- AlFI2 adsorbed on Al-terminated Ni2Al3(10-11): r2SCAN+rVV10//rev-vdW-DF2 (remark: the same calculation in rev-vdW-DF2 missed its lab check on binding energies) harmonic Gibbs free energy of adsorption at 10 Pa and 200 °C -1.55 eV, harmonic Gibbs free energy of adsorption at 10 Pa and 300 °C -1.29 eV, harmonic Gibbs free energy of adsorption at 10 Pa and 400 °C -1.03 eV
- HF on the (100) surface of rhodium: r2SCAN+rVV10//rev-vdW-DF2 (remark: the same calculation in rev-vdW-DF2 missed its lab check on binding energies) harmonic Gibbs free energy of adsorption at 10 Pa and 200 °C 0.58 eV, harmonic Gibbs free energy of adsorption at 10 Pa and 300 °C 0.76 eV, harmonic Gibbs free energy of adsorption at 10 Pa and 400 °C 0.93 eV
- Al(CH3)3 adsorbed on Al-terminated NiAl(100): r2SCAN+rVV10//rev-vdW-DF2 (remark: the same calculation in rev-vdW-DF2 missed its lab check on binding energies; some starts fell apart, so it may be short-lived) harmonic Gibbs free energy of adsorption at 10 Pa and 200 °C -0.29 eV, harmonic Gibbs free energy of adsorption at 10 Pa and 300 °C 0.00 eV, harmonic Gibbs free energy of adsorption at 10 Pa and 400 °C 0.28 eV
- Al(C₂H₅)₃ adsorbed on η2-CuAl(001) terminated by Al and Cu (axes b < c < a): r2SCAN+rVV10//rev-vdW-DF2 (remark: the same calculation in rev-vdW-DF2 missed its lab check on binding energies; some starts fell apart, so it may be short-lived) harmonic Gibbs free energy of adsorption at 10 Pa and 200 °C -0.29 eV, harmonic Gibbs free energy of adsorption at 10 Pa and 300 °C 0.00 eV, harmonic Gibbs free energy of adsorption at 10 Pa and 400 °C 0.29 eV
- surface-bound Al(CH₃CH(CH₂)CH₃)3 on RuAl (110), Al/Ru-terminated: rev-vdW-DF2 (remark: this method missed its lab check on binding energies) harmonic Gibbs free energy of adsorption at 10 Pa and 200 °C -1.19 eV, harmonic Gibbs free energy of adsorption at 10 Pa and 300 °C -0.86 eV, harmonic Gibbs free energy of adsorption at 10 Pa and 400 °C -0.53 eV
- HCl on Al/Cu-terminated θ-CuAl₂(101): rev-vdW-DF2 (remark: this method missed its lab check on binding energies) harmonic Gibbs free energy of adsorption at 10 Pa and 200 °C 0.69 eV, harmonic Gibbs free energy of adsorption at 10 Pa and 300 °C 0.89 eV, harmonic Gibbs free energy of adsorption at 10 Pa and 400 °C 1.08 eV
- SiF₂(CH₃)₂ on the (111) surface of platinum: r2SCAN+rVV10//rev-vdW-DF2 (remark: the same calculation in rev-vdW-DF2 missed its lab check on binding energies) harmonic Gibbs free energy of adsorption at 10 Pa and 200 °C 0.60 eV, harmonic Gibbs free energy of adsorption at 10 Pa and 300 °C 0.83 eV, harmonic Gibbs free energy of adsorption at 10 Pa and 400 °C 1.05 eV